Calculated properties

- ordered Ge<sub>0.625</sub>Si<sub>0.375</sub>O<sub>2</sub>(010) surface in Cmmm: DFT-r2SCAN surface energy γ 1.2 J/m²
- P<sub>3</sub>PdSi<sub>2</sub>(011) surface in Imm2: DFT-r2SCAN surface energy γ 1.0 J/m²
- Lu2TiTa2Ru10Sn5 in I4/mmm, (118) surface: DFT-r2SCAN surface energy γ 2.1 J/m²
- Ba<sub>2</sub>CaI<sub>12</sub>Rb<sub>6</sub>(02-21) surface in R-3: DFT-r2SCAN surface energy γ 0.1 J/m²
- As<sub>9</sub>Ga<sub>6</sub>Li(100) surface in F-43m: DFT-r2SCAN surface energy γ 0.6 J/m²
- Nd<sub>3</sub>Pr(111) surface in I4/mmm: DFT-r2SCAN surface energy γ 0.9 J/m²
- Fe<sub>4</sub>ScZr(331) surface in F-43m: DFT-r2SCAN surface energy γ 2.4 J/m²
- BaF<sub>2</sub>MoO<sub>3</sub>(001) surface in P-1: DFT-r2SCAN surface energy γ 0.3 J/m²
- anticotunnite Li<sub>2</sub>O(100) surface: DFT-r2SCAN surface energy γ 0.8 J/m²
- CsGe<sub>3</sub>K<sub>2</sub>LiSi(101) surface in Pnma: DFT-r2SCAN (remark: may be polar) surface energy γ 0.3 J/m²
- CMoTa(001) surface in C2/m: DFT-r2SCAN surface energy γ 2.4 J/m²
- Co<sub>3</sub>GaSi<sub>2</sub>Zr<sub>3</sub>(11-21) surface in P-62m: DFT-r2SCAN surface energy γ 2.0 J/m²
- CuNiSi<sub>2</sub>V<sub>2</sub>(101) surface in Pmn2<sub>1</sub>: DFT-r2SCAN surface energy γ 2.4 J/m²
- NaMn4N4 in I4/m, (110) surface: DFT-r2SCAN surface energy γ 1.0 J/m²
- MgTe<sub>4</sub>Y<sub>2</sub>(111) surface in Fd-3m: DFT-r2SCAN surface energy γ 0.5 J/m²
- MoV(110) surface in Pm-3m: DFT-r2SCAN surface energy γ 2.9 J/m²